Calculated properties

Within r2SCAN-D4//ωB97X-D3(BJ), e + Al(NCO)3 → NCO + Al(NCO)2+ + 2e (dissociative ionization, gas phase) (remark: not checked against measurements) is found to have a thermochemical reaction threshold ΔE(0 K) of 12.86 eV.
Within ωB97M-V//ωB97X-D3(BJ), the gas-phase dissociative electron attachment e⁻ + Se(vinyl)Cl → Se(vinyl)⁻ + Cl (remark: not checked against measurements) is found to have a thermochemical reaction threshold ΔE(0 K) of 0.52 eV.
Within B2GP-PLYP-D3(BJ)//ωB97X-D3(BJ), the gas-phase dissociative ionization e⁻ + FeCpEt(CO) → FeCp(CO) + C2H5⁺ + 2 e⁻ (remark: not checked against measurements; a ground state's spin is unsure; spin-contaminated) is found to have a thermochemical reaction threshold ΔE(0 K) of 10.67 eV.
the gas-phase ion-pair formation e⁻ + TaCl3Br → TaCl3⁺ + Br⁻ + e⁻ was studied in PBE0-D3(BJ)//ωB97X-D3(BJ) (remark: not checked against measurements), where its thermochemical reaction threshold ΔE(0 K) equals 8.02 eV.
the gas-phase dissociative electron attachment e⁻ + W(CO)2(N2) → W(CO)2⁻ + N2 was studied in B2GP-PLYP-D3(BJ)//ωB97X-D3(BJ) (remark: not checked against measurements), where its thermochemical reaction threshold ΔE(0 K) equals -0.03 eV.
Within B2GP-PLYP-D3(BJ)//ωB97X-D3(BJ), gas-phase CO⁺ formation via e⁻ + MnI(CO)4 → MnI(CO)3 + CO⁺ + 2e⁻ (remark: not checked against measurements; a ground state's spin is unsure) is found to have a thermochemical reaction threshold ΔE(0 K) of 15.49 eV.
Within PBE0-D3(BJ)//ωB97X-D3(BJ), the gas-phase ion-pair formation e⁻ + CoH(chd) → CoH⁻ + chd⁺ + e⁻ (chd: 1,3-cyclohexadiene) (remark: not checked against measurements; a ground state's spin is unsure) is found to have a thermochemical reaction threshold ΔE(0 K) of 8.88 eV.
the GeH(GeH3) + H⁺ + 2e⁻ channel in the electron ionization of gas-phase GeH2(GeH3) was studied in CCSD(T)//ωB97X-D3(BJ) (remark: not checked against measurements), where its thermochemical reaction threshold ΔE(0 K) equals 16.10 eV.